{"compound": "amorphous InGaZnO4 (cooled at 3 K/ps)", "system": "O atom (bonded to 3 In and 1 Zn; 3.45 Å from the defect) at an O vacancy holding one H (charge +1; as H on metal; the missing O was bonded to 1 In, 1 Ga and 1 Zn; nearest metals Zn at 1.8 Å, In at 2.0 Å, Ga at 2.5 Å, Ga at 3.3 Å and In at 3.7 Å)", "method": "HSE06 on r2SCAN geometries", "remark": "such values missed their lab check; a learned potential made the glass", "C_Q (e²qQ/h) of ¹⁷O [MHz]": 2.29}
{"compound": "α-cristobalite SiO₂(101) slab with single (Q3) silanols at a coverage of 4.9 nm⁻²", "system": "O atom (in C9H17N2O3Ti; bonded to 2 O) of the adsorbed product of the step O-Ti(C5H5)(NMe2)2* + O3 → O-Ti(NMe2)2(C5H5O3)* (earlier: TiCp(NMe2)3 binds at O-H and loses NMe2 as HNMe2), surface coverage 0.61 nm⁻²", "method": "HSE06 ΔSCF on r2SCAN+rVV10 geometries", "remark": "not checked against measurements; the product may have lower forms; less sure, as electrons probably drifted into a level that the hole pulls down", "core-level O 1s binding-energy shift relative to O bonded to 2 O in gaseous O₃ [eV]": -6.94}
{"compound": "Al₂O₃/Ge(001) interface", "system": "Ge dangling bond (backed by three Ge) with added F (charge 0; 0.4 Å into the amorphous Al2O3 from the interface; nearest its centre are F at 0.9 Å, Ge at 0.9 Å and O at 2.1 Å) in a stack", "method": "PBEsol on HSE06 geometries", "remark": "atoms' shifts narrowly missed their lab check; one small model of the interface; the defect has rebonded away from its first site", "initial-state ΔBE(O 1s) due to the defect (single atom, higher ΔBE of 2 site types 3.7 Å from defect center) [eV]": 0.00, "initial-state O 1s binding energy shift due to the defect, for a single atom 3.8 Å from the defect centre [eV]": -0.04, "initial-state O 1s binding energy shift due to the defect, for a single atom 3.9 Å from the defect centre [eV]": -0.03, "initial-state Al 2p binding energy shift due to the defect, for a single atom 4.0 Å from the defect centre [eV]": 0.10, "initial-state O 1s binding energy shift due to the defect, for a single atom 4.3 Å from the defect centre [eV]": 0.02, "initial-state Al 2p binding energy shift due to the defect, for a single atom 4.4 Å from the defect centre [eV]": 0.10}
{"compound": "initially clean GaN(101̄0) with 6.1 nm⁻² of N replaced, each by 3 F", "system": "0.99 nm^2 surface supercell", "method": "r2SCAN+rVV10", "remark": "a rebuilt layer, which a real surface needn't reach; from a provisional projection", "back-bond strength as mean ICOHP before modification, Ga–N bonds that stay intact at surface Ga bonding to 1 added F [eV]": -6.01, "final-state average ICOHP of the unbroken back bonds to N of surface Ga atoms having 1 added F neighbours [eV]": -6.08}
{"compound": "Si-O bond breaking by H₂PO₄⁻ (aqueous, SiO_xN_y cluster model Si(NH₂)₂(OH)-OSiH₃)", "system": "3 added explicit waters, c(etchant) = 1 mol/L, along the associative path", "method": "PBE0-D3(BJ)/SMD//B3LYP-D4", "remark": "this method missed its lab check", "ΔG(separated reactants → reactant complex) at 25 °C [kJ mol⁻¹]": 1.4, "G_rel of the Si–O bond-forming, H-transfer transition state TS1 (25 °C, zero at separated reactants) [kJ mol⁻¹]": 29.2, "free energy ΔG of the reaction intermediate referenced to infinitely separated reactants (adduct, 25 °C) [kJ mol⁻¹]": -29.1, "G_rel of transition state 2 (H transfer and Si–O bond rupture, 25 °C, zero at the isolated reactants) [kJ mol⁻¹]": 31.2, "Gibbs free energy of the product complex relative to the separated reactants at 25 °C [kJ mol⁻¹]": 4.4}
{"compound": "magnesium cadmium telluride Mg₃CdTe₄", "space_group": "P4̄3m", "system": "Fᵢ defect, ordered phase of the alloy", "method": "r2SCAN+rVV10 with HSE06 band edges + a polaron self-interaction correction", "remark": "a lower state may be missing; a charge may not be stable; such peaks were too low in GaN", "emission peak energy for radiative electron capture in charge state 0 [eV]": 1.91}
{"compound": "gas-phase dissociation SiF3(hmds) → SiF2(hmds) + F", "system": "hmds: bis(trimethylsilyl)amido", "method": "r2SCAN-D4//ωB97X-D3(BJ)", "remark": "not checked against measurements", "BDE(0 K) [eV]": 6.87}
{"compound": "amorphous In-Zn mixed oxide with a molar In-to-Zn ratio of 1:3", "system": "O atom (of a hydroxyl; neighbours Zn at 1.99 Å (which has 4 O), Zn at 1.99 Å (4 O), Zn at 1.99 Å (4 O); H at 1.033 Å; 1.03 Å from the defect) at interstitial H (charge +1; as a hydroxyl; nearest metals Zn at 2.4 Å, Zn at 2.4 Å, Zn at 2.5 Å, Zn at 2.5 Å and In at 3.0 Å), 1 eV broadening, energies calibrated against the measured ZnO peak", "method": "r2SCAN with a full core hole", "remark": "not checked against measurements; a learned potential made the glass; includes a lasting rearrangement of the glass", "oxygen K-edge photoabsorption cross section at peak 1 of 2 [Mb]": 0.84, "oxygen K-edge photoabsorption cross section at peak 2 of 2 [Mb]": 1.71}